Calculated properties

| Formula | Space group | System | Theory | m_e* [m0] |
|---|---|---|---|---|
| InAlO3 | C2/m, no. 12 | at 4 GPa | DFT (PBE) | 0.29 |
| Sc2O3 | R-3c, no. 167 | at 6 GPa | DFT (PBE) | 1.67 |